Calculated properties

formula  symmetry  functional  450 nm reflectance [%]  550 nm reflectance [%]  633 nm reflectance [%]  650 nm reflectance [%]
La1 Mn1 Ni2  No. 166  r2SCAN  54  56  57  58
Ag1 Cu1 Ga1 Mg1  No. 216  r2SCAN  65  61  52  49
Cu1 Pd3 Zn4  No. 123  r2SCAN  49  62  73  75
Ca1 Mg4 Rh2  No. 136  r2SCAN  58  63  65  65
DyCoGa5  P4/mmm  r2SCAN  61  53  51  52
Ca4 Ga3 Ni1  No. 25  r2SCAN  51  52  60  61
C6 Hf5 Sc1  No. 12  r2SCAN  38  44  49  50
In1 Ir2 Mg4 Sn1  No. 187  r2SCAN  40  51  57  56
SrPdH3  Pm-3m  r2SCAN  15  13  86  87
Ca2 Ga2 Sr1  No. 127  r2SCAN  63  74  68  66
P1 S2 Te1 Y4  No. 10  r2SCAN  21  22  44  48
BaPdAg2Ga4  R-3m  r2SCAN  54  57  61  60
Zr9Mo4Pd  P63/mmc  r2SCAN  56  59  62  62
B4 Mg1 Pt12  No. 204  r2SCAN  45  59  62  63
Ca2 Rh2 Sn1  No. 127  r2SCAN  54  52  47  48
La1 Si5  No. 12  r2SCAN  49  49  48  49